Computed values

Task: estimate the DFT (r2SCAN) result for the (11-20) surface plane of CaAuAs (P-6m2, no. 187) (film thickness 10.8 Å).
Answer: E_vac − EF 3.84 eV

Task: estimate the rMS-RPBEl result for the (100) surface plane of PtCu3Zn (C2/m, no. 12) (film thickness 8.2 Å).
Answer: E_vac − EF 4.13 eV

Task: estimate the hybrid DFT (HSE06) result for the (10-10) surface plane of Hf2AlB6 (P6/mmm, no. 191) (film thickness 4.6 Å).
Answer: E_vac − EF 4.29 eV

Task: estimate the r2SCAN+D3(BJ)-ATM+SOC result for the (11-20) surface plane of Mg4Ag3Sn (R-3m, no. 166) (film thickness 11.8 Å).
Answer: E_vac − EF 3.98 eV

Task: estimate the MS1 result for the (311) surface plane of BaSr (Fd-3m, no. 227) (film thickness 11.5 Å).
Answer: E_vac − EF 2.37 eV

Task: estimate the DFT (PBEsol) result for the (100) surface plane of CoNi3Cu2 (Pmn2_1, no. 31) (film thickness 3.7 Å).
Answer: E_vac − EF 4.59 eV

Task: estimate the hybrid DFT (HSE06) result for the (010) surface plane of Fe2Pt2Pd5 (C2/m, no. 12) (film thickness 3.8 Å).
Answer: E_vac − EF 4.77 eV

Q: What does r2SCAN+rVV10 give for the (010) surface plane of ZrNbNiP (P2_1/m, no. 11) (film thickness 7.1 Å)?
A: The E_vac − EF is 3.86 eV.

Q: What does DFT (PBEsol) give for the (010) surface of MgPd2 (Pnma) (8.2 Å film)?
A: The E_vac − EF is 4.27 eV.

Q: What does HSE12s give for the (100) surface plane of BaPdGeSi2 (I4mm, no. 107) (film thickness 8.8 Å)?
A: The E_vac − EF is 3.65 eV.

Q: What does rMS-RPBEl give for the (10-10) surface plane of WRh5 (P-62m, no. 189) (film thickness 16.3 Å)?
A: The E_vac − EF is 4.25 eV.

Q: What does DFT (PBEsol) give for the (11-20) surface plane of Ca2Mg2Cu (R-3m, no. 166) (film thickness 5.2 Å)?
A: The E_vac − EF is 3.07 eV.

Task: estimate the r2SCAN+SOC result for the (110) surface plane of Au4Al3 (I4/mmm, no. 139) (film thickness 12.2 Å).
Answer: E_vac − EF 4.73 eV

Task: estimate the hybrid DFT (HSE06) result for the (100) surface plane of Ca2CuFeO3Se (P4/nmm, no. 129) (film thickness 5.7 Å).
Answer: E_vac − EF 3.26 eV

Task: estimate the hybrid DFT (HSE06) result for the (001) surface plane of CaPt4Ge2 (P4_2/mnm, no. 136) (film thickness 3.9 Å).
Answer: E_vac − EF 4.14 eV

Q: What does SCAN+rVV10 give for the (010) surface plane of IrIn3 (Pnma, no. 62) (film thickness 12.5 Å)?
A: The E_vac − EF is 4.05 eV.

Q: What does r2SCAN+SOC give for the (10-10) surface plane of Pt2Ag (P-3m1, no. 164) (film thickness 11.9 Å)?
A: The E_vac − EF is 5.12 eV.

Q: What does DFT (r2SCAN) give for the (100) surface plane of CaIn2Ga2 (I4/mmm, no. 139) (film thickness 6.8 Å)?
A: The E_vac − EF is 4.20 eV.

Task: estimate the DFT (LDA) result for the (110) surface plane of IrNi3 (P4/mmm, no. 123) (film thickness 9.2 Å).
Answer: E_vac − EF 4.99 eV

Task: estimate the HSE03 result for the (110) surface plane of PdNi2Al3 (P4/mmm, no. 123) (film thickness 6.2 Å).
Answer: E_vac − EF 4.80 eV

Q: What does DFT (r2SCAN) give for the (001) surface plane of Hf2Ni3Cu4 (C2/m, no. 12) (film thickness 12.0 Å)?
A: The E_vac − EF is 4.78 eV.

Task: estimate the DFT (PBEsol) result for a thin film exposing the (110) face of NiAlP (thickness: approx. 12 Å, indexing: ordered cell, substitution: Tl for outermost Al).
Answer: E_vac − EF 4.11 eV

Task: estimate the r2SCAN+SOC result for the (100) surface of ScZr7 (Immm) (7.8 Å film).
Answer: E_vac − EF 3.15 eV

Task: estimate the DFT (r2SCAN) result for the (110) surface of Fe2CoPtNi2 (P4mm) (3.6 Å film).
Answer: E_vac − EF 4.81 eV